With r²SCAN, we obtain for the Au_Mg defect in Al3LaMg2 (P6/mmm, hexagonal) (1/12 substitution) (remark: doubtful: it includes the strain energy of another functional's geometry) a ΔE_sub of -1.39 eV.
Calculations on the Sb_Sn defect in As2BeSn (R3m, rhombohedral) (1/7 substitution) with PET-MAD-S 1.6 (machine-learned potential) yield a ΔE_sub of 0.95 eV.